Computed values

[DFT-HSE06] Rb2CdF2Cl2 (I4/mmm): mean electron mass = 0.47 m_e
[DFT-r2SCAN] YZnAsO (R-3m, no. 166) (remark: doubtful): mean electron mass = 0.36 m_e
[DFT-r2SCAN] In4Al3GaS6Se2, sheet: mean electron mass = 0.34 m_e
[SCAN+rVV10] Hf2SnSSe5 (Cm): mean electron mass = 0.47 m_e
[r2SCAN+D3(BJ)] 2H-MoSSe (P6₃mc, no. 186), 2D sheet, 1-layer: mean electron mass = 0.48 m_e
[SG4] ordered Mg₀.₅Hg₀.₂₅Zn₀.₂₅S (P3m1, no. 156): mean electron mass = 0.17 m_e
[DFT-PBEsol] Sn₂SiS₄ (Cm, no. 8) (remark: doubtful: it relaxed to a cell whose proportions differ from the given one's by over 8%): mean electron mass = 0.54 m_e
[DFT-r2SCAN] Sc2SiO5 (I41/amd): mean electron mass = 0.79 m_e
[HSE03] GaAl4P2Sb3 (Cm): mean electron mass = 0.34 m_e
[r2SCAN+rVV10] SrPb₂O₂Cl₂ (C2/m, no. 12): mean electron mass = 0.57 m_e
[HISS] Pb2SnS2Se (P-3m1) (remark: doubtful): mean electron mass = 0.15 m_e
[r2SCAN+D3(BJ)] Sn₂PtS₆ (C2/m, no. 12): mean electron mass = 0.46 m_e
[r2SCAN+D3(BJ)-ATM] BiSb₃Se₄Te₂ (Cm, no. 8): mean electron mass = 0.13 m_e
[DFT-PBEsol] Cs₅AuP₂ (R-3m, no. 166): mean electron mass = 0.40 m_e
[AM05] ScAgF4 (P21/c): mean electron mass = 0.62 m_e
[HISS+SOC] SnZrBr6 (C2/m) (remark: doubtful): mean electron mass = 0.97 m_e
[DFT-HSE06] ZrAuAl (F-43m, no. 216): mean electron mass = 0.33 m_e
[DFT-r2SCAN] ordered Sc₂Te₁.₇₅Se₁.₂₅ (Pm, no. 6) (remark: doubtful: the gap is so narrow that the bands may be inverted): mean electron mass = 0.55 m_e
[DFT (LDA)] half-Heusler TaIrGe: mean electron mass = 0.27 m_e
[WC] ordered Zn₂Si₀.₅Ge₀.₅O₄ (I-4, no. 82): mean electron mass = 0.29 m_e
[DFT-r2SCAN] SbAsP₆ (R3, no. 146): mean electron mass = 0.75 m_e
[DFT-r2SCAN] GeSiS₃ (P2₁/c, no. 14): mean electron mass = 0.59 m_e
[DFT-r2SCAN] YScAlInN₄ (P2/m, no. 10) (remark: doubtful): mean electron mass = 0.51 m_e
[DFT-PBEsol] Ca₄GeTe₃S₂ (P1, no. 1) (remark: doubtful): mean electron mass = 0.43 m_e
[GLLB-SC] ReO3-type scandium fluoride (remark: doubtful): mean electron mass = 2.11 m_e
[DFT (LDA)] ordered Hf₀.₇₅Ti₀.₂₅S₂ (R-3m, no. 166): mean electron mass = 0.58 m_e
[r2SCAN+rVV10] ordered WS₁.₅Te₀.₂₅Se₀.₂₅ (Pm, no. 6): mean electron mass = 0.41 m_e
[HSE03] PdTl₂Cl₆ (Fm-3m, no. 225): mean electron mass = 0.72 m_e
[DFT-PBEsol] CsMgTlF₄ (I4mm, no. 107) (remark: doubtful): mean electron mass = 0.61 m_e
[DFT-r2SCAN] CuAgMnSiS₄ (I-4, no. 82): mean electron mass = 7.02 m_e
[DFT (LDA)] ordered Mg₀.₅Cd₀.₅Se₀.₅Te₀.₅ (Cc, no. 9): mean electron mass = 0.11 m_e
[DFT-HSE06] Au3VSe4 (P-43m): mean electron mass = 1.25 m_e